Calculations on Zr3Ti3Ge2As in P-62m with DFT-PBEsol yield a density of states within about 0.2 eV of the Fermi level of 0.377 states/eV per atom, a shear modulus (Hill average) of 86.41 GPa, a Young's modulus (Hill average) of 216.4 GPa, an elastic constant C11 of 261.9 GPa, an elastic constant C12 of 79.85 GPa and an elastic constant C13 of 106.0 GPa.